Simulation summary

| crystal | symmetry | theory | result |
|---|---|---|---|
| CoIrAl2 | P4/mmm | DFT (r2SCAN) | EFG V_zz (Co) 0.27 ×10²¹ V/m²; magnitude of the Co quadrupole coupling constant 2.74 MHz; maximum cobalt nuclear quadrupole resonance (NQR) frequency 0.587 MHz; EFG V_zz (Ir) -1.91 ×10²¹ V/m²; asymmetry parameter of the electric field gradient at Ir 0.00 |
| trigonal LaIrBr | P-3m1 | r2SCAN+rVV10 | EFG V_zz (Ir) 16.5 ×10²¹ V/m²; asymmetry parameter of the electric field gradient at Ir 0.00 |
| monoclinic Ag2HgSnSe3S | Cm | r2SCAN+rVV10 | EFG V_zz (Hg) 14.5 ×10²¹ V/m²; asymmetry parameter of the electric field gradient at Hg 0.39; magnitude of the Hg quadrupole coupling constant 136 MHz; maximum mercury nuclear quadrupole resonance (NQR) frequency 69.5 MHz |
| orthorhombic Sc2AuAl | Amm2 | DFT (r2SCAN) | EFG V_zz (Au) 31.9 ×10²¹ V/m²; asymmetry parameter of the electric field gradient at Au 0.20; magnitude of the Au quadrupole coupling constant 422 MHz; maximum gold nuclear quadrupole resonance (NQR) frequency 212 MHz |
| orthorhombic Nb8Ir | Fmmm | DFT (r2SCAN) | EFG V_zz (Ir) -5.99 ×10²¹ V/m²; asymmetry parameter of the electric field gradient at Ir 0.69; magnitude of the Ir quadrupole coupling constant 118 MHz; maximum iridium nuclear quadrupole resonance (NQR) frequency 63.7 MHz |
| IrSI | Pmmn | r2SCAN+rVV10 | EFG V_zz (Ir) 5.16 ×10²¹ V/m²; asymmetry parameter of the electric field gradient at Ir 0.45; magnitude of the Ir quadrupole coupling constant 102 MHz; maximum iridium nuclear quadrupole resonance (NQR) frequency 52.6 MHz |
| orthorhombic V3Rh2Pt | Imma | DFT (r2SCAN) | EFG V_zz (Pt) 2.65 ×10²¹ V/m²; asymmetry parameter of the electric field gradient at Pt 0.58 |
| tetragonal Rh2IrAu | P4/mmm | DFT (r2SCAN) | EFG V_zz (Ir) -6.00 ×10²¹ V/m²; asymmetry parameter of the electric field gradient at Ir 0.00; magnitude of the Ir quadrupole coupling constant 118 MHz; maximum iridium nuclear quadrupole resonance (NQR) frequency 59.2 MHz |
| monoclinic AgHgCl4 | P21/c | r2SCAN+rVV10 | EFG V_zz (Ag) -7.96 ×10²¹ V/m²; asymmetry parameter of the electric field gradient at Ag 0.42; EFG V_zz (Hg) -47.6 ×10²¹ V/m²; asymmetry parameter of the electric field gradient at Hg 0.37; magnitude of the Hg quadrupole coupling constant 446 MHz; maximum mercury nuclear quadrupole resonance (NQR) frequency 228 MHz |
| tetragonal SrPt4Ga2 | P42/mnm | DFT (r2SCAN) | EFG V_zz (Pt) -13.1 ×10²¹ V/m²; asymmetry parameter of the electric field gradient at Pt 0.44 |
| orthorhombic Rh3Au2Bi8 | Cmmm | r2SCAN+rVV10 | EFG V_zz (Au) 3.54 ×10²¹ V/m²; asymmetry parameter of the electric field gradient at Au 0.20; magnitude of the Au quadrupole coupling constant 46.8 MHz; maximum gold nuclear quadrupole resonance (NQR) frequency 23.6 MHz |
| tetragonal BaPt2In2 | I4/mmm | DFT (r2SCAN) | EFG V_zz (Pt) -16.0 ×10²¹ V/m²; asymmetry parameter of the electric field gradient at Pt 0.00 |